Calculated properties

When La2SnAs (Cmcm) is calculated with DFT-r2SCAN, the shear modulus is 34 GPa and the modulus of elasticity is 86 GPa.